the reaction SiFI* → SiF* + I* on Si-terminated TaSi2(10-12) / harmonic transition-state theory on rev-vdW-DF2 (remark: this method missed its lab check on barriers; the surface itself rearranges) / log10 kb (s⁻¹ per site, unit coverages) at 300 °C: 4.7
Al(CH3)Cl2(ads) → AlCl2(ads) + CH3(ads) on Ni(111) / harmonic transition-state theory on RPBE//rev-vdW-DF2 (remark: no saddle, as the path falls straight to the products) / log10 kb (s⁻¹ per site, unit coverages) at 300 °C: 9.3 / log10 of the reaction probability per incident gas molecule at 300 °C: -3.0
HBr* dissociation to Br* and H* on the Al-terminated Al3Ta(110) surface / harmonic transition-state theory on rev-vdW-DF2 (remark: this method missed its lab check on barriers; a lower minimum than the products' lies just after the saddle) / log10 kb (s⁻¹ per site, unit coverages) at 300 °C: 1.5
MoO(OH)I2* → MoO2I2* + H* on Mo(111) / harmonic transition-state theory on r2SCAN+rVV10//rev-vdW-DF2 (remark: the same calculation in rev-vdW-DF2 missed its lab check on barriers; a bond is so stretched that an adsorbate may be little more than its pieces; the barrier may be far too high, as the path may not begin at the reactant's lowest pose) / log10 kb (s⁻¹ per site, unit coverages) at 300 °C: -10.4
reaction TiCpCl2* → TiCl2* + (Cp)* on Si-terminated C54-TiSi2(111) / harmonic transition-state theory on RPBE//rev-vdW-DF2 (remark: the surface itself rearranges; the saddle is mainly another motion than the bond's breaking) / log10 kb (s⁻¹ per site, unit coverages) at 300 °C: 7.2
TiHF3* + H* → TiF3* + H2* on Al-terminated Al3Ti(110) / harmonic transition-state theory on r2SCAN+rVV10//rev-vdW-DF2 (remark: the same calculation in rev-vdW-DF2 missed its lab check on barriers; may include the slab's own magnetism; the saddle is only one stage's, and another may be higher; DFT didn't follow the whole path) / log10 kb (s⁻¹ per site, unit coverages) at 300 °C: 8.5
the reaction Ru(acac)3* + O* → Ru(CH3C(O)CHC(CH2)O)(acac)2* + OH* on Ru(0001), acac: acetylacetonate / harmonic transition-state theory on r2SCAN+rVV10//rev-vdW-DF2 (remark: the same calculation in rev-vdW-DF2 missed its lab check on barriers; close to its periodic image, so may depend on the cell's size; the barrier may be too low, as DFT didn't follow the whole path) / log10 kb (s⁻¹ per site, unit coverages) at 300 °C: -10.4
adsorbed NH3 + adsorbed F → adsorbed NH2 + adsorbed HF on Si-terminated tetragonal MoSi2(112) / harmonic transition-state theory on rev-vdW-DF2 (remark: this method missed its lab check on barriers; a lower minimum than the products' lies just after the saddle) / log10 kb (s⁻¹ per site, unit coverages) at 300 °C: 12.9